Simulation summary

crystal & symmetry & system & theory & remark & magnetic moment per atom [μB per atom] \\
\hline
CoF6Ge2 & #2 & - & r2SCAN+rVV10 & - & 0.3 \\
CuMoF6 & R-3 & - & LDA & - & 0.1 \\
NpAs2 & Cmce & - & HSE06 & - & 1.2 \\
CoGaHfRh & #216 & - & r2SCAN & - & 0.3 \\
Pt2S6V & #164 & - & rev-vdW-DF2+SOC & - & 0.1 \\
CrIr6Ru & #123 & - & r2SCAN & not the ground state & 0.0 \\
murdochite-type Mg6MnO8 & - & +1% uniaxial strain along [001] & PBE0-1/3 & - & 0.2 \\
BaCuFeLuO5 & #99 & +1.5% uniaxial strain along [110], other dimensions held & r2SCAN & not the ground state & 0.5 \\
MnGeSe4 & C2/m & spins ferromagnetic & TASK & - & 0.5 \\
CoGe8MnPd2 & #107 & - & r2SCAN & not the ground state & 0.3 \\
Co5Pd & #123 & +3% biaxial strain in the (110) plane & PBEsol & - & 1.4 \\
AgFe8 & #139 & - & r2SCAN & - & 2.4 \\
Sc2CrAu9 & P4/mmm & - & PBEsol & - & 0.4 \\
Ni2Se6V & #12 & - & r2SCAN+rVV10 & - & 0.2 \\
Hf2S2Se4V & #8 & - & r2SCAN+D3(BJ) & - & 0.1 \\
CaO6RuSr2 & #87 & -2.4% biaxial strain in the (001) plane & PBEsol & - & 0.2 \\
CrNi2Sn & #221 & - & MS-PBEl & not the ground state & 0.6 \\
LuVNO & P4/mmm & +4.5% biaxial strain in the (001) plane, other dimensions held & PBEsol & - & 0.0 \\
Co4NiPt & #25 & - & HSE12 & doubtful: the cell isn't fully relaxed & 1.6 \\
GdScSi & I4/mmm & +4.5% biaxial strain in the (001) plane & PBEsol & - & 2.6 \\
B2FeW2 & #127 & - & LDA & - & 0.3 \\
Co7Rh & #225 & - & LDA (VWN) & - & 1.4 \\
CrH4I2O2 & #53 & at 2.5 GPa & rev-vdW-DF2 & - & 0.4 \\
Fe5Sn & #164 & -4.5% biaxial strain in the (0001) plane & HSE06 & - & 2.3 \\